When rhombohedral Al2B3Sb5 (#160) is calculated with PET-OMat-S (machine-learned potential), the bulk modulus is 66 GPa.